Calculated properties

Q: What does DFT-HSE06 give for ZrRh2 (P6_3/mmc) (on the lattice of NbRh2)?
A: The average DOS within approximately ±0.2 eV of the Fermi level is 0.374 states/eV per atom.

Task: estimate the DFT-r2SCAN result for YHfAu4 (P4/mmm).
Answer: average DOS within approximately ±0.2 eV of the Fermi level 0.283 states/eV per atom, direction-averaged Drude plasma frequency 3.871 eV, intraband plasma energy for polarisation parallel to the basal plane 4.438 eV, c-axis unscreened plasma energy 2.358 eV, mean ρ_0 × λ over crystal directions 22.29 10⁻¹⁶ Ω m² and in-plane ρλ product 17.03 10⁻¹⁶ Ω m²

Q: What does DFT-HSE06 give for LaHfNi2Ge2 (P-3m1)?
A: The average DOS within approximately ±0.2 eV of the Fermi level is 0.362 states/eV per atom.

Task: estimate the DFT-PBEsol result for CsCl-type RhGa.
Answer: average DOS within approximately ±0.2 eV of the Fermi level 0.421 states/eV per atom, average v_F 4.711 10⁵ m/s, direction-averaged Drude plasma frequency 5.275 eV and mean ρ_0 × λ over crystal directions 13.95 10⁻¹⁶ Ω m²

Q: What does HSEsol give for MgZrZnSn (Pmmm)?
A: The average DOS within approximately ±0.2 eV of the Fermi level is 0.271 states/eV per atom and the average v_F is 7.738 10⁵ m/s.

Task: estimate the DFT-PBEsol result for NbW (Cmme).
Answer: average DOS within approximately ±0.2 eV of the Fermi level 0.634 states/eV per atom, average v_F 6.177 10⁵ m/s, modulus of rigidity (Hill average) 93.93 GPa, Young's modulus (Voigt–Reuss–Hill average) 250.0 GPa, Poisson's ratio from the Hill-averaged bulk and shear moduli 0.331 and isotropic aggregate V_P 5.165 km/s

Q: What does TM give for BaAg2P2 (I4/mmm) (on the lattice of BaCu2P2)?
A: The average DOS within approximately ±0.2 eV of the Fermi level is 0.463 states/eV per atom.

Q: What does HSE03 give for La4Ga2O (I4/mmm)?
A: The average DOS within approximately ±0.2 eV of the Fermi level is 0.533 states/eV per atom.